Calculated properties

r²SCAN ΔSCF on r²SCAN+rVV10 geometries run on clean Ir(111), F atom (bonded to Ir of the surface; one of 2 alike) of reacted NF3 (split into FN (on Ir) and 2 × F (on Ir)), adsorbed at a surface density of 0.98 × 10¹⁴ per cm² (remark: not checked against measurements; other products may be lower) finished: core-level F 1s binding-energy shift (relative to F bonded to N in gaseous NF3, after adding the adsorbate-free surface's work function) = -7.49 eV, initial-state part of the F 1s shift (relative to F bonded to N in gaseous NF3, after adding the adsorbate-free surface's work function) = -3.36 eV, final-state (screening) part of the F 1s shift (relative to F bonded to N in gaseous NF3, after adding the adsorbate-free surface's work function) = -4.13 eV
HSE06 on r²SCAN geometries run on InGaZnO4 with an amorphous structure, O atom (neighbours Ga at 1.91 Å (which has 4 O), Zn at 2.09 Å (5 O), Zn at 2.12 Å (4 O), In at 2.17 Å (5 O); 2.63 Å from the defect) at an O vacancy holding one H (charge +1; as H on metal; the missing O was bonded to 2 In and 2 Zn; nearest metals In at 2.0 Å, Zn at 2.2 Å, Zn at 2.2 Å, In at 2.6 Å and Zn at 3.2 Å) (remark: such values missed their lab check; a learned potential made the glass) finished: quadrupole coupling C_Q of ¹⁷O = 2.13 MHz, field-gradient asymmetry η = 0.75
PBE0-D3(BJ)//ωB97X-D3(BJ) run on the gas-phase ion-pair formation e⁻ + SiMeCl3 → SiCl3⁻ + CH3⁺ + e⁻ (remark: not checked against measurements) finished: thermochemical threshold energy at 0 K = 11.06 eV
r²SCAN on r²SCAN+rVV10 geometries run on bare monoclinic HfO2(001), reacted HCl (split into Cl (on Hf) and H (on O)), coverage 0.95 per nm² (remark: the surface is metastable, as it has a lower form; other products may be lower) finished: shift of the vacuum level by the adsorbate (relative to the adsorbate-free surface) = 0.30 eV
ωB97M-V//PBE0-D3(BJ) run on the gas-phase reaction ZnMe2(OMe2) → ZnMe2 + Me2O (remark: not checked against measurements) finished: bond dissociation enthalpy at 298 K = 24.9 kJ/mol, Gibbs energy of reaction at 298 K and 1 bar = -16 kJ/mol, Gibbs energy of reaction at 500 K and 1 bar = -45 kJ/mol, Gibbs energy of reaction at 700 K and 1 bar = -73 kJ/mol
scalar-relativistic r²SCAN run on Y–Pt pair (neutral atoms, isolated), lowest of the calculated electronic states finished: highest occupied orbital energy (0.35 Å apart) = -4.88 eV, highest occupied orbital energy (0.4 Å apart) = -2.99 eV, highest occupied orbital energy (0.45 Å apart) = -2.35 eV, highest occupied orbital energy (0.5 Å apart) = -2.45 eV, highest occupied orbital energy (0.6 Å apart) = -3.39 eV, highest occupied orbital energy (0.7 Å apart) = -3.16 eV
ωB97M-V/SMD//B3LYP-D4 with 12 explicit outer waters plus a DLPNO-CCSD(T) correction found without them run on ligand-exchange equilibrium [B(OH)3] + H4SiO4 ⇌ [B(H3SiO4)(OH)2] + H2O in water, ligand, in any protonation state: silicate (remark: not checked against measurements, and ωB97M-V/SMD's mean absolute error on binding constants is 1.8 log units) finished: log10 of the equilibrium constant at 25 °C = 0.5
rev-vdW-DF2 on r²SCAN+rVV10 geometries run on one Cr atom on a free-standing 1H-MoSe2 sheet missing one complete MoSe_6 trigonal prism (remark: not checked against measurements; the empty opening is metastable; a trap on the path costs more to leave; assumes that the spin changes freely; leaving the opening costs more) finished: barrier to pass through the sheet from where it lands = 0.10 eV
PBE0-D3(BJ)//ωB97X-D3(BJ) run on dissociative electron attachment to gas-phase TaO yielding O⁻ and Ta (remark: not checked against measurements; includes a large, rough spin-orbit shift; an atom's spin-orbit lowering may be too small) finished: thermochemical threshold energy at 0 K = 6.39 eV
HSE06 ΔSCF on r²SCAN geometries run on β-N4Si3 (space group P63/m), Ti on the Si site next to a N monovacancy, charge +1, on the N site with 3 Si at 1.73 Å, atom: Si with 3 N at 1.72 to 1.76 Å, 1.7 Å from the defect (remark: such values missed their lab check; the frozen core may make Si's shifts 10 to 20% too large) finished: core-level Si 2p binding-energy shift (relative to the perfect crystal) = 0.46 eV
PBEsol on r²SCAN+rVV10 geometries run on free-standing (001) slab of polar orthorhombic (Pca21) Hf0.5Zr0.5O2 with 6 cation layers, polar axis c, Hf and Zr in alternate planes, 1×2 cell, with 2 × (OH⁻ added on the positive face and H⁺ added on the negative face), doped with 1 Sr for Hf and 1 O vacancy per 53 Å² cell, dopants in the outermost cation layer at the polarization's negative face (remark: the same calculation in r2SCAN+rVV10 missed its lab check; the doped film is only metastable with the dopants in the middle) finished: segregation energy from the film's middle (negative if favorable) = -1.429 eV per Sr
DFT-HSE06 run on ferroelectric LiNbO3 (space group R3c), interstitial Zn, with the pure elements as reservoirs (remark: a lower state may be missing; the guest may have taken a host atom's site; not checked against measurements) finished: formation energy with Fermi level in mid gap = -1.33 eV, most stable charge with Fermi level in mid gap = 2 e, formation energy with Fermi level at valence band top (charge +2) = -6.56 eV, formation energy with Fermi level at valence band top (charge +1) = -2.00 eV
r²SCAN+rVV10 run on HfCl4 adsorbed on hydroxylated bixbyite In2O3(111), with 3.4 bridging OH per nm², coverage 0.56 per nm², reacted: split into HfCl3 (on In and O) and Cl (on In), 1 Hf-Cl bond opened (remark: not checked against measurements; other products may be lower) finished: reactive adsorption energy from the gas (negative if exothermic) = -3.58 eV
LAK on r²SCAN geometries run on 4H-SiC (space group P6₃mc) in which As replaces 2.08% of the C atoms (1.0×10²¹ cm⁻³), periodic neutral impurity centers of 3m symmetry, hexagonal site with a first shell of 4 Si, pristine r2SCAN lattice vectors, non-SOC calculation (remark: not checked against measurements; another form is close in energy, and other methods may prefer it) finished: Fermi level above the conduction band edge (undoped host with as many electrons in rigid bands) = 0.324 eV, density of states at the Fermi level (undoped host with as many electrons in rigid bands) = 6.7e+21 per eV per cm³
DFT-HSE06 run on ordered Hf0.5Zr0.5O2 (space group P21), C on the Zr site, chemically ordered alloy finished: distance from the C atom to its nearest neighbour, O (charge -2) = 1.29 Å, displacement of the C atom from the lattice site (charge -2) = 1.64 Å, distance from the C atom to its nearest neighbour, O (charge -3) = 1.36 Å, displacement of the C atom from the lattice site (charge -3) = 1.59 Å, distance from the C atom to its nearest neighbour, O (charge -4) = 1.36 Å, displacement of the C atom from the lattice site (charge -4) = 1.60 Å
LAK on r²SCAN geometries run on non-crystalline In-Zn oxide of metal composition In:Zn = 1:2, O atom (bonded to 2 In and 2 Zn; 2.38 Å from the defect) at interstitial H (charge +1; as a hydroxyl; nearest metals Zn at 2.4 Å, Zn at 2.6 Å, Zn at 2.6 Å, In at 2.7 Å and Zn at 2.8 Å) (remark: such values missed their lab check; a learned potential made the glass) finished: quadrupole coupling C_Q of ¹⁷O = 0.87 MHz